Within r²SCAN+rVV10, the band of the O-H stretch of weakly hydrogen-bonded OH bonded to two Al (one mode per cell) at the reacting site before the step O-HfCl3* + H2O → O-HfCl2(OH)* + HCl (earlier: HfCl4 binds at O-H and loses Cl as HCl) on hydroxyl-terminated α-Al2O3(0001) (15.3 μ-OH/nm²) (1.4 nm² cell) (remark: such values missed their lab check in r2SCAN+rVV10) is found to have a ν̃_harm of 3738 cm-1 and a harmonic frequency ω of the deuterated analog (D for H) of 2721 cm-1.
An In atom (bonded to 5 O; 3.33 Å from the defect) at interstitial H (charge -1; as a hydroxyl; nearest metals Ga at 2.4 Å, Zn at 2.8 Å, In at 2.9 Å, Ga at 3.0 Å and Ga at 3.2 Å) in a-InGaZnO4 (low density, 5.24 g/cc) was studied in HSE06 on r²SCAN geometries (remark: such values missed their lab check, which had only other elements; a learned potential made the glass; it may ionize in a larger cell; metals trap two of the electrons, and in HSE06 such forms are almost never as stable as charge +1; includes a lasting rearrangement of the glass), where its nuclear quadrupole interaction constant C_Q(¹¹⁵In) equals 219 MHz.
Within transition-state theory on rev-vdW-DF2//r²SCAN+rVV10, the reaction MoCp2H2 → C10H11Mo* + H* (by C-H scission; MoCp2H2 = bis(cyclopentadienyl)dihydridomolybdenum) on clean ruthenium (0001) surface (1.01 nm² cell, gas at 10 Pa) (remark: this method missed its lab check on sticking probabilities; crowded by its periodic images; the adsorbed molecule has a nearly broken bond) is found to have an Arrhenius E_a of the reaction from the adsorbed state at 250 °C of 0.73 eV and a log10[k(250 °C)/s⁻¹] for the adsorbed precursor state reacting of 6.1.
Within optB86b-vdW on r²SCAN geometries, Co on Ru's site in RuAl (space group Pm-3m) (remark: not checked against measurements) is found to have a solution energy of Co relative to bulk Co and bulk Ru of 0.10 eV.
The initial uptake of tetrakis(tert-butoxo)hafnium after the inhibitor butylphosphonic acid (100 Pa; a full layer wherever it stays) on bare Cu(111) surface relative to amorphous HfO2 with 6.7 OH nm⁻² (precursor at 10 Pa) was studied in transition-state theory on rev-vdW-DF2//r²SCAN+rVV10 (no better than guessing on published processes) (remark: this method missed its lab check on sticking probabilities; first steps on ideal surfaces, not a film's selectivity; one patch of a glass that a learned potential made; this approach missed its lab check on selectivity; uptake on Cu(111) is rough; uptake on HfO2 is rough), where its log10(R_Cu(111)/R_HfO2) for uptake at 150 °C equals -20.7, its log10(R_Cu(111)/R_HfO2) for uptake at 250 °C equals -16.6 and its log10(R_Cu(111)/R_HfO2) for uptake at 350 °C equals -13.7.
Within LAK on r²SCAN geometries, interstitial H (charge 0; as H on metal; nearest metals Zn at 1.7 Å, Zn at 1.8 Å, Zn at 2.4 Å, Zn at 2.7 Å and Zn at 3.4 Å) in non-crystalline Ga-Zn oxide of metal composition Ga:Zn = 1:5 (remark: not checked against measurements; a learned potential made the glass; the structure isn't a minimum in HSE06; this form is never the stable one in HSE06) is found to have an overall ESR hyperfine broadening from In, Ga and H nuclei (standard deviation σ) of 10.7 mT, a standard deviation σ of the entire In, Ga and H hyperfine pattern in ESR after removing the nucleus with the largest contribution of 0.2 mT and a spin participation number divided by the number of atoms in the cell (N ≈ 150) of 0.056.
A Cl atom (in Cl3Hf; bonded to Hf; accepting an H bond from O; one of 3 alike) of the adsorbed product of the step O-H* + HfCl4 → O-HfCl3* + HCl on hydroxylated MgO(111), with 13.1 bridging OH per nm² (coverage 1.09 per nm²) was studied in HSE06 ΔSCF on r²SCAN+rVV10 geometries (remark: not checked against measurements; the product may have lower forms), where its chemical shift ΔE_b of the chlorine 2p3/2 binding energy relative to chlorine bonded to hafnium in HfCl4 vapour equals -4.86 eV.
Within DFT (PBEsol), an isolated Ru adatom on Ta(110) with 25% Cr in the top layer (remark: not checked against measurements; the added element's arrangement is assumed) is found to have a hopping diffusion barrier E_hop along the lowest-barrier direction of 1.312 eV and an activation energy for adatom exchange with a surface atom of 0.626 eV.
Sb on C's site in B4C (space group Cm) (on the 2a site with 6 B neighbours at a mean 1.74 Å, in the growth that favours it most, with chemical potentials relative to the elements of 0 eV for Sb and -0.55 eV for C) was studied in r²SCAN with HSE06 band edges (remark: not converged with the cell's size; not checked against measurements), where its defect formation energy of the +1 charge state for E_F at the valence band edge equals 3.99 eV, its defect formation energy of the 0 charge state for E_F at the valence band edge equals 7.23 eV, its defect formation energy of the -1 charge state for E_F at the valence band edge equals 9.87 eV and its formation energy with the Fermi level at midgap equals 5.89 eV.
Within DFT (r2SCAN), slip by [001] on (110) in SnO2 (space group P42/mnm) (between atomic planes 0.75 Å apart) (remark: not checked against measurements) is found to have an unstable SFE with out-of-plane relaxation only of 2191 mJ/m², a normalized displacement at the GSFE curve maximum, with atoms relaxed only normal to the fault plane of 0.5 and an ideal shear strength (atoms relaxed only normal to the slip plane) of 23.98 GPa.
The etch step (*Si)SiCl3 → *SiCl + SiCl2(g) (SiCl2 leaving; once the site has reacted with 2 Cl2) on Si0.5Ge0.5(100) 2×1 with a single Cl bonded to each dimer atom (1.22 nm² cell) was studied in r²SCAN+rVV10 (remark: this method missed its lab check on desorption; a better way to the gas may need less; includes the strain of a crowded layer; one random arrangement of the alloy), where its energy of the desorbed gaseous product relative to its adsorbed state equals 0.33 eV.
the fragmentation pathway [SiF2ClBr]⁺ → SiF2Cl + [Br]⁺ (gas phase) was studied in ωB97M-V//ωB97X-D3(BJ) (remark: not checked against measurements), where its energy of dissociation at 0 K equals 4.59 eV.